TlScGeBr6 (P312) was studied in r2SCAN+rVV10, where its principal component of the electric field gradient at the thallium site equals -1.64 ×10²¹ V/m², its thallium electric field gradient (EFG) asymmetry parameter equals 0.00, its principal component of the electric field gradient at the scandium site equals -0.27 ×10²¹ V/m², its scandium electric field gradient (EFG) asymmetry parameter equals 0.00, its absolute value of the nuclear quadrupole coupling constant of scandium equals 1.44 MHz and its highest nuclear quadrupole resonance frequency of scandium equals 0.309 MHz.

CaAu2Br8 (I422) was studied in r2SCAN+rVV10, where its principal component of the electric field gradient at the calcium site equals 0.96 ×10²¹ V/m², its calcium electric field gradient (EFG) asymmetry parameter equals 0.00, its absolute value of the nuclear quadrupole coupling constant of calcium equals 0.944 MHz, its highest nuclear quadrupole resonance frequency of calcium equals 0.202 MHz, its principal component of the electric field gradient at the bromine site equals 58.7 ×10²¹ V/m² and its bromine electric field gradient (EFG) asymmetry parameter equals 0.24.

Sc5InSi2 (I4/mcm) was studied in r2SCAN, where its principal component of the electric field gradient at the indium site equals 0.30 ×10²¹ V/m², its indium electric field gradient (EFG) asymmetry parameter equals 0.00, its absolute value of the nuclear quadrupole coupling constant of indium equals 5.51 MHz, its highest nuclear quadrupole resonance frequency of indium equals 0.918 MHz, its principal component of the electric field gradient at the silicon site equals 2.69 ×10²¹ V/m² and its silicon electric field gradient (EFG) asymmetry parameter equals 0.14.

Within r2SCAN, Y4Sn2N (I4/mmm) is found to have a principal component of the electric field gradient at the tin site of -5.00 ×10²¹ V/m², a tin electric field gradient (EFG) asymmetry parameter of 0.00, a principal component of the electric field gradient at the nitrogen site of 3.45 ×10²¹ V/m², a nitrogen electric field gradient (EFG) asymmetry parameter of 0.00, an absolute value of the nuclear quadrupole coupling constant of nitrogen of 1.70 MHz and a highest nuclear quadrupole resonance frequency of nitrogen of 1.28 MHz.

LaNb2Ir2 (I4/mmm) was studied in r2SCAN, where its principal component of the electric field gradient at the lanthanum site equals 5.63 ×10²¹ V/m², its lanthanum electric field gradient (EFG) asymmetry parameter equals 0.00, its absolute value of the nuclear quadrupole coupling constant of lanthanum equals 28.0 MHz, its highest nuclear quadrupole resonance frequency of lanthanum equals 6.01 MHz, its principal component of the electric field gradient at the niobium site equals 7.93 ×10²¹ V/m² and its niobium electric field gradient (EFG) asymmetry parameter equals 0.00.

Within r2SCAN+rVV10, La3SnO (Imm2) is found to have a principal component of the electric field gradient at the tin site of -7.57 ×10²¹ V/m², a tin electric field gradient (EFG) asymmetry parameter of 0.19, a principal component of the electric field gradient at the oxygen site of 1.91 ×10²¹ V/m², an oxygen electric field gradient (EFG) asymmetry parameter of 0.12, an absolute value of the nuclear quadrupole coupling constant of oxygen of 1.18 MHz and a highest nuclear quadrupole resonance frequency of oxygen of 0.353 MHz.

YMoSi (Pnma) was studied in r2SCAN, where its principal component of the electric field gradient at the yttrium site equals 2.23 ×10²¹ V/m², its yttrium electric field gradient (EFG) asymmetry parameter equals 0.37, its principal component of the electric field gradient at the molybdenum site equals 6.34 ×10²¹ V/m², its molybdenum electric field gradient (EFG) asymmetry parameter equals 0.77, its absolute value of the nuclear quadrupole coupling constant of molybdenum equals 3.37 MHz and its highest nuclear quadrupole resonance frequency of molybdenum equals 0.927 MHz.

Within r2SCAN+rVV10, BaSr2Al2P4 (C2/m) is found to have a principal component of the electric field gradient at the barium site of -12.7 ×10²¹ V/m², a barium electric field gradient (EFG) asymmetry parameter of 0.95, an absolute value of the nuclear quadrupole coupling constant of barium of 72.2 MHz, a highest nuclear quadrupole resonance frequency of barium of 41.2 MHz, a principal component of the electric field gradient at the strontium site of 5.70 ×10²¹ V/m² and a strontium electric field gradient (EFG) asymmetry parameter of 0.29.

Within r2SCAN+rVV10, Rb2HoYSe4 (P2/m) is found to have a principal component of the electric field gradient at the yttrium site of 1.34 ×10²¹ V/m² and an yttrium electric field gradient (EFG) asymmetry parameter of 0.09.

ScAlO3 (R-3) was studied in r2SCAN, where its principal component of the electric field gradient at the scandium site equals 1.93 ×10²¹ V/m², its scandium electric field gradient (EFG) asymmetry parameter equals 0.00, its absolute value of the nuclear quadrupole coupling constant of scandium equals 10.3 MHz, its highest nuclear quadrupole resonance frequency of scandium equals 2.20 MHz, its principal component of the electric field gradient at the aluminum site equals 0.50 ×10²¹ V/m² and its aluminum electric field gradient (EFG) asymmetry parameter equals 0.00.

La2ZnCoO6 (R-3) was studied in r2SCAN+U, where its principal component of the electric field gradient at the lanthanum site equals 7.59 ×10²¹ V/m², its lanthanum electric field gradient (EFG) asymmetry parameter equals 0.00, its absolute value of the nuclear quadrupole coupling constant of lanthanum equals 37.8 MHz, its highest nuclear quadrupole resonance frequency of lanthanum equals 8.10 MHz, its principal component of the electric field gradient at the zinc site equals 0.74 ×10²¹ V/m² and its zinc electric field gradient (EFG) asymmetry parameter equals 0.00.

C12H8AgN3O3S (P-1) was studied in r2SCAN+rVV10, where its principal component of the electric field gradient at the silver site equals -17.1 ×10²¹ V/m², its silver electric field gradient (EFG) asymmetry parameter equals 0.35, its principal component of the electric field gradient at the sulfur site equals 16.4 ×10²¹ V/m², its sulfur electric field gradient (EFG) asymmetry parameter equals 0.62, its absolute value of the nuclear quadrupole coupling constant of sulfur equals 27.6 MHz and its highest nuclear quadrupole resonance frequency of sulfur equals 14.7 MHz.

Within r2SCAN+rVV10, InTe2Se (P21/m) is found to have a principal component of the electric field gradient at the indium site of -13.2 ×10²¹ V/m², an indium electric field gradient (EFG) asymmetry parameter of 0.41, an absolute value of the nuclear quadrupole coupling constant of indium of 247 MHz, a highest nuclear quadrupole resonance frequency of indium of 40.7 MHz, a principal component of the electric field gradient at the selenium site of -9.41 ×10²¹ V/m² and a selenium electric field gradient (EFG) asymmetry parameter of 0.91.

Rb3IO5 (Cmcm) was studied in r2SCAN, where its principal component of the electric field gradient at the iodine site equals -4.43 ×10²¹ V/m², its iodine electric field gradient (EFG) asymmetry parameter equals 0.62, its absolute value of the nuclear quadrupole coupling constant of iodine equals 73.6 MHz and its highest nuclear quadrupole resonance frequency of iodine equals 20.7 MHz.

Within r2SCAN+rVV10, Cs2ScGaTe4 (Fddd) is found to have a principal component of the electric field gradient at the tellurium site of 36.7 ×10²¹ V/m² and a tellurium electric field gradient (EFG) asymmetry parameter of 0.04.

SrZrPd6 (P4/mmm) was studied in r2SCAN, where its principal component of the electric field gradient at the strontium site equals -0.38 ×10²¹ V/m², its strontium electric field gradient (EFG) asymmetry parameter equals 0.00, its absolute value of the nuclear quadrupole coupling constant of strontium equals 2.80 MHz, its highest nuclear quadrupole resonance frequency of strontium equals 0.467 MHz, its principal component of the electric field gradient at the zirconium site equals -0.31 ×10²¹ V/m² and its zirconium electric field gradient (EFG) asymmetry parameter equals 0.00.